First-principles data

HSE06 on r2SCAN geometries gives an O atom (bonded to 1 In and 2 Ga; 1.73 Å from the defect) at interstitial H (charge -1; as a hydroxyl; nearest metals Ga at 2.6 Å, Ga at 2.7 Å, Zn at 2.8 Å, In at 2.9 Å and In at 3.0 Å) in low-density a-InGaZnO₄ (ρ = 5.53 g/cm³) (remark: such values missed their lab check; a learned potential made the glass; metals trap two of the electrons, and in HSE06 such forms are almost never as stable as charge +1; includes a lasting rearrangement of the glass) a C_Q (e²qQ/h) of ¹⁷O of -4.57 MHz.

r2SCAN ΔSCF on r2SCAN+rVV10 geometries gives an N atom (in C6H19GaHfN3O2; bonded to 2 C and Hf; one of 3 alike) of the adsorbed product of the step Ga-O-H* + Hf(NMe2)4 → Ga-O-Hf(NMe2)3* + HNMe2 (earlier: GaMe3 binds at O-H and loses Me as CH4, then H2O replaces the grafted group's Me with OH, releasing CH4 (twice)) on α-cristobalite SiO2(101) with 4.9 single silanols per nm² (coverage 0.61 per nm²) (remark: its lab check passed, but had no case like this; the product may have lower forms) an EB(N 1s) (adsorbate-free surface E_vac = 0, calibrated to one experimental line) of 403.31 eV.